Simulation summary

r2SCAN run on Ca2HfZrN4 (P2/m, No. 10) finished: formation energy = -1.79 eV per atom
r2SCAN run on Pb2ZrHfO6 (R3m) finished: formation energy = -2.74 eV per atom
HSE06 run on TaNb2Si2 (P4/mbm, No. 127) finished: formation energy = -0.77 eV per atom
r2SCAN run on SrZnS2O8 (P-3m1, No. 164) finished: formation energy = -1.97 eV per atom
PBEsol run on YTiAl (P4/nmm, No. 129) finished: formation energy = -0.21 eV per atom
r2SCAN run on ordered Ta0.75Nb0.25Cr2 (P-4m2, No. 115) finished: formation energy = 0.08 eV per atom
r2SCAN-L run on VS (P-6m2) finished: formation energy = -0.95 eV per atom; vs expt.: VS (phase not stated): formation enthalpy = -45 kcal/mol, or -0.976 eV/atom (298 K)
r2SCAN run on SrAl3Si (I4mm, No. 107) finished: formation energy = -0.26 eV per atom
PBEsol run on CaAg5Mg (I-4m2) finished: formation energy = -0.22 eV per atom
rev-vdW-DF2 run on Nb3C2 (P-3m1, No. 164) finished: formation energy = -0.58 eV per atom
vdW-DF3-opt1 run on Sc3Pd2Mg (P4/mmm, No. 123) finished: formation energy = -0.63 eV per atom
rev-vdW-DF2 run on Ga2S2Te (R3m, No. 160) finished: formation energy = -0.44 eV per atom